MnFe3 [P4/mmm, #123] by DFT (r2SCAN) → V/N 12 A^3/atom
RbSnF3 [P31c, #159] by DFT-PBEsol → formation energy -2.4 eV per atom
Na3MnSb2 [I-42d, #122] by DFT (r2SCAN) → D_calc 3.55 g/cm^3, decomposition energy ΔE_d (compound minus competing phases) 141 meV/atom, cohesive energy 2.31 eV per atom, electronic density of states at the Fermi level N(E_F) 0.30 per eV per atom
InBO2 [R3, #146] by DFT (r2SCAN) → V/N 15 A^3/atom
LiSrP [P63/mmc, #194] by DFT-PBE → magnetic moment 0.0 μ_B/atom
Zr3Ti3P2S4 [P3m1, #156] by DFT (r2SCAN) → V/N 17 A^3/atom
Gd2Si2B3 [Immm, #71] by DFT-PBE → D_calc 6.19 g/cm^3, decomposition energy ΔE_d (compound minus competing phases) 73 meV/atom, cohesive energy 5.61 eV per atom, electronic density of states at the Fermi level N(E_F) 0.45 per eV per atom
Zr3Ta5V16 [P3m1] by DFT (r2SCAN) → D_calc 8.93 g/cm^3, decomposition energy ΔE_d (compound minus competing phases) 47 meV/atom, cohesive energy 5.52 eV per atom, electronic density of states at the Fermi level N(E_F) 1.35 per eV per atom